Task: estimate the DFT-LDA result for cubic Sr2InPO6 (Fm-3m).
Answer: heat of formation -2.7 eV per atom

Q: What does PET-OMat-S+D3(BJ) (machine-learned potential) give for Sc5AlN6 (P4/mmm)?
A: The heat of formation is -2.0 eV per atom.

Q: What does DFT (PBEsol) give for hexagonal Ca2Sn (P6_3/mmc)?
A: The heat of formation is -0.7 eV per atom.

Q: What does DFT (PBEsol) give for tetragonal Ba2FeNbO6 (P4/mmm) (remark: not the ground state)?
A: The heat of formation is -2.6 eV per atom.

Task: estimate the PET-OMat-S (machine-learned potential) result for tetragonal Sn2CTe2 (I4/mmm) (remark: doubtful: it includes the strain energy of another functional's geometry).
Answer: heat of formation 0.6 eV per atom

Q: What does DFT (PBE) give for Hf4RhNi (F-43m)?
A: The heat of formation is -0.5 eV per atom.

Task: estimate the PW91 result for monoclinic ordered SnS0.5Se1.5 (C2) (remark: doubtful: it includes the strain energy of another functional's geometry).
Answer: heat of formation -0.3 eV per atom

Q: What does revPBE give for tetragonal PbTi2SnO6 (P4/mmm) (remark: doubtful: it includes the strain energy of another functional's geometry)?
A: The heat of formation is -2.1 eV per atom.